First-principles data

rhombohedral SnZrF6 (R-3, rhombohedral) was studied in r²SCAN+U, of the electrons alone, where its optical refractive index equals 1.539 and its refractive index anisotropy (Δn) equals 0.008.
Within r²SCAN, of the electrons alone, at long wavelengths, tetragonal In2CdSe4 (I-42m, tetragonal) is found to have an optical refractive index of 2.609 and a refractive index anisotropy (Δn) of 0.039.
Within r²SCAN, of the electrons alone, CaBr2 (C2/c) is found to have an optical refractive index of 1.717 and a refractive index anisotropy (Δn) of 0.047.
monoclinic Rh2O3 (C2/m, monoclinic) was studied in r²SCAN, of the electrons alone, at long wavelengths, where its optical refractive index equals 3.183 and its refractive index anisotropy (Δn) equals 0.539.
rhombohedral NaOCN (R3m, rhombohedral) was studied in r²SCAN, of the electrons alone, at long wavelengths, where its optical refractive index equals 1.463 and its refractive index anisotropy (Δn) equals 0.244. As measured, it has a refractive index of 1.627 (F5_1 type, at 589 nm, along c).
Within PBEsol, of the electrons alone, at long wavelengths, monoclinic Ag5H2F12 (C2/m, monoclinic) is found to have an optical refractive index of 2.512 and a refractive index anisotropy (Δn) of 1.900.
Within r²SCAN, of the electrons alone, at long wavelengths, AlOCl (Pmmn) is found to have an optical refractive index of 1.712 and a refractive index anisotropy (Δn) of 0.124.
orthorhombic FePO4 (C222, orthorhombic) was studied in PBEsol+U, of the electrons alone, at long wavelengths, where its optical refractive index equals 1.529 and its refractive index anisotropy (Δn) equals 0.074. When FePO4 (heterosite, Pnma) is measured, the refractive index is 1.89 (at 589 nm, middle principal value, natural mineral, may contain Mn).
Ag2GeS3 (Cmc21) was studied in r²SCAN, of the electrons alone, at long wavelengths, where its optical refractive index equals 2.680 and its refractive index anisotropy (Δn) equals 0.146.
Within r²SCAN, of the electrons alone, tetragonal Bi3O4I (P4/mmm, tetragonal) is found to have an optical refractive index of 2.578 and a refractive index anisotropy (Δn) of 0.182.
Within r²SCAN, of the electrons alone, at long wavelengths, trigonal BeBF5 (P31c, trigonal) is found to have an optical refractive index of 1.243 and a refractive index anisotropy (Δn) of 0.001.
orthorhombic As2SeS2 (Cmc21, orthorhombic) was studied in r²SCAN, of the electrons alone, at long wavelengths, where its optical refractive index equals 2.683 and its refractive index anisotropy (Δn) equals 0.341. Measurements on As2SeS2 (amorphous) find a refractive index of 2.55 (at 1550 nm).